When Al2CO [I-42d] is calculated with DFT (r2SCAN) (remark: without LO-TO splitting), the maximum zone-center phonon frequency (no LO-TO splitting) is 830 cm^-1.
We ran r2SCAN+D3(BJ) on t-Se (+2.25% shear, axes [0001] and [1-100]) (remark: without LO-TO splitting) and found that its maximum zone-center phonon frequency (no LO-TO splitting) is 234 cm^-1. In experiments on unstrained Se (trigonal, P3121), the highest zone-centre phonon is 238 cm⁻¹ (A1 mode, Raman).
When Zn2Si2Bi3Sb [C2, #5] is calculated with SevenNet-l3i5 (machine-learned potential) (remark: without LO-TO splitting), the maximum zone-center phonon frequency (no LO-TO splitting) is 290 cm^-1.
We ran PET-OMat-S (machine-learned potential) on LuMgTi4Co6 [I4/mmm] (remark: without LO-TO splitting) and found that its maximum zone-center phonon frequency (no LO-TO splitting) is 302 cm^-1.